- cubic In2Y6C (space group Fm-3m), P_C center, 1/4 substitution: DFT-LDA (remark: doubtful: it includes the strain energy of another functional's geometry) substitution energy -0.76 eV
- hexagonal InZn15 (space group P-6m2), Sn_Zn center (site 3 of 5), 1/45 substitution: DFT (PBEsol) (remark: doubtful) substitution energy 0.87 eV
- rhombohedral Ga7P2As4Sb (space group R3m), Si_Ga center (site 3 of 7), 1/21 substitution: MACE-MPA-0+D3(BJ) (machine-learned potential) substitution energy 0.47 eV
- rhombohedral Nb2TaHfC4 (space group R3m), O_C center (next to 3 Hf and 3 Nb), 1/16 substitution: SevenNet-0 (machine-learned potential) substitution energy -3.22 eV
- hexagonal ScTe (space group P6_3/mmc), Pb_Sc center, 1/16 substitution: r2SCAN meta-GGA substitution energy 2.65 eV
- 6R-TaS2, Si_S center (site 3 of 4), 1/16 substitution: vdW-DF-C09 (remark: doubtful: it includes the strain energy of another functional's geometry) substitution energy 3.90 eV
- cubic Al2Mo3C (space group P4_132), Cd_Mo center, 1/12 substitution: MACE-MPA-0 (machine-learned potential) substitution energy 2.07 eV
- tetragonal Mo10Si5P (space group I422), Sb_Si center (next to 8 Mo and 2 P), 1/15 substitution: PET-MAD-S 1.6 (machine-learned potential) substitution energy 3.07 eV
- monoclinic Ga2S3 (space group Cc), Mn_Ga center (site 1 of 2), 1/24 substitution: PET-OMat-S (machine-learned potential) substitution energy 0.87 eV
- hexagonal VNbN2 (space group P-6m2), Sn_Nb center (site 2 of 2), 1/12 substitution: mBEEF (remark: doubtful: it includes the strain energy of another functional's geometry) substitution energy 5.72 eV
- trigonal TaSi2 (space group P3_212), Sn_Ta center, 1/9 substitution: HSE06 hybrid DFT substitution energy 5.83 eV
- tetragonal Ni2ZrSi2 (space group I4/mmm), Re_Ni center, 1/10 substitution: PET-OMat-S (machine-learned potential) substitution energy 1.43 eV
- orthorhombic FeRbS2 (space group Immm), Mg_Fe center, 1/8 substitution: DFT-LDA (remark: doubtful: it includes the strain energy of another functional's geometry) substitution energy 0.29 eV
- Ta2V3Mo (space group R-3m), Zr substituting for V, 1 in 12: DFT (PBEsol) substitution energy 1.52 eV
- cubic PbY3C (space group Pm-3m), Bi_Pb center, 1/8 substitution: PET-MAD-S 1.6 (machine-learned potential) substitution energy 0.12 eV
- NbAu2 (space group P6/mmm), Co substituting for Au, 1 in 18: vdW-DF2 (remark: doubtful: it includes the strain energy of another functional's geometry) substitution energy 0.06 eV
- 6H-RuBaO3, Sn_Ru center (site 2 of 2), 1/6 substitution: DFT (PBEsol) substitution energy -1.11 eV
- monoclinic Mo8P5 (space group Pm), Sb_P center (site 3 of 5), 1/10 substitution: PET-MAD-S 1.6 (machine-learned potential) substitution energy 2.78 eV
- monoclinic InCdAgSe3 (space group Cm), Al_Cd center, 1/6 substitution: DFT (PBEsol) (remark: doubtful) substitution energy -0.14 eV
- tetragonal ordered Sn0.2Ge0.8 (space group I4_1/a), Ga_Sn center, 1/6 substitution: DFT (PBEsol) substitution energy 0.02 eV
- orthorhombic B3P2As (space group Pmm2), Si_B center (site 2 of 4), 1/12 substitution: r2SCAN meta-GGA substitution energy 2.34 eV
- rhombohedral IrRuMo3W3 (space group R3), Pt_Ir center, 1/4 substitution: r2SCAN meta-GGA substitution energy 0.16 eV
- orthorhombic Pd3Ru3Ta2 (space group Pmmm), In_Pd center (next to 2 Pd, 6 Ru and 4 Ta), 1/12 substitution: r2SCAN+SOC (remark: doubtful: it includes the strain energy of another functional's geometry) substitution energy 0.32 eV
- tetragonal SnAuNi2 (space group I4/mmm), In_Sn center, 1/8 substitution: SG4 (remark: doubtful: it includes the strain energy of another functional's geometry) substitution energy 0.07 eV
- rhombohedral Ni4Ti3 (space group R-3), Rh_Ti center, 1/12 substitution: HSE06 hybrid DFT substitution energy 0.18 eV
- cubic GaCr4W (space group F-43m), Sb_Cr center, 1/16 substitution: rev-vdW-DF2 (remark: doubtful: it includes the strain energy of another functional's geometry) substitution energy 2.11 eV
- pyrite-type PdSe2, Re_Pd center, 1/8 substitution: optB88-vdW (remark: doubtful: it includes the strain energy of another functional's geometry) substitution energy 0.28 eV
- monoclinic ZrTl4S4 (space group C2/m), Cs_Tl center (4-fold site), 1/12 substitution: HSE06 hybrid DFT (remark: doubtful: it includes the strain energy of another functional's geometry) substitution energy -1.26 eV
- cubic Zn3Zr3N (space group Fd-3m), Si_Zn center (12-fold site), 1/12 substitution: DFT (PBEsol) substitution energy -0.67 eV
- orthorhombic ordered BaSe0.25Te0.75 (space group Cmmm), Sb_Se center, 1/4 substitution: DFT (PBEsol) substitution energy 2.91 eV
- orthorhombic MgSrGe (space group Pnma), Sb_Ge center, 1/8 substitution: r2SCAN meta-GGA substitution energy -0.46 eV
- ilmenite SnCdO3 (space group R-3), Sc_Sn center, 1/8 substitution: DFT (PBEsol) substitution energy -2.43 eV